Computed values

a freestanding ZrO₂ membrane with (-111) faces and 5 cation layers, derived from the monoclinic P21/c polymorph (NH groups replacing surface oxygen one for one, 2 per 44 Å² on each face) was studied in r²SCAN+rVV10 (remark: not checked against measurements), where its layer-resolved ECoN averaged over both slab faces, cation layer 1 from the surface equals 6.0, its layer-resolved ECoN averaged over both slab faces, cation layer 2 from the surface equals 6.8 and its layer-resolved ECoN averaged over both slab faces, cation layer 3 from the surface equals 6.7. a freestanding HfO₂ membrane with (001) faces and 4 cation layers, derived from the polar oIII polymorph (Pca2_1) (polar along c, added OH⁻/H⁺ ion pairs at 1 per 26 Å² cell, anion on the positive face and cation on the negative) was studied in r²SCAN+rVV10 (remark: not checked against measurements), where its effective co-ordination number of cation layer 1, counting inwards from the face with positive bound polarisation charge equals 5.5, its effective co-ordination number of cation layer 2, counting inwards from the face with positive bound polarisation charge equals 6.8, its effective co-ordination number of cation layer 3, counting inwards from the face with positive bound polarisation charge equals 6.6 and its effective co-ordination number of cation layer 4, counting inwards from the face with positive bound polarisation charge equals 5.8. a free-standing (-101) film of 8 cation layers cut from monoclinic (P21/c) Hf0.5Zr0.5O2 (Hf and Zr in alternate planes, with 3 HCl taken up on each face per 35 Å² cell) was studied in r²SCAN+rVV10 (remark: not checked against measurements), where its layer-resolved ECoN averaged over both slab faces, cation layer 1 from the surface equals 6.5, its layer-resolved ECoN averaged over both slab faces, cation layer 2 from the surface equals 6.5, its layer-resolved ECoN averaged over both slab faces, cation layer 3 from the surface equals 6.6 and its layer-resolved ECoN averaged over both slab faces, cation layer 4 from the surface equals 6.7.